1. Mg/Nb co-doped tetragonal HfO2 (P42/nmc) with 3.12% Mg and 6.25% Nb on the cation sites, fully relaxed, single Hf29Nb2MgO64 SQS: r2SCAN+rVV10 (remark: the cell is held, and may deform if free) average transverse effective charge Z*T of Nb 6.07 e, average transverse effective charge Z*T of Hf 5.28 e, average transverse effective charge Z*T of Mg 2.29 e, average transverse effective charge Z*T of O -2.62 e